hexagonal Hf₅ZrN₆ (112̄0) surface (P6₃/mcm), slab: large / RPBE / DFT (RPBE) adsorption energy for O*: -2.406 eV
orthorhombic Hf₄RhCu (Cmmm) / r2SCAN+rVV10 / shear modulus: 64 GPa / E: 167 GPa